[LAK on r2SCAN geometries] amorphous InGaZnO4 of low density (5.24 g/cm³), O atom (bonded to 2 Ga and 1 Zn at 1.82 to 2.01 Å), defect-free, quenched sample 6 (remark: such values missed their lab check; a learned potential made the glass): quadrupole coupling C_Q of ¹⁷O = 3.88 MHz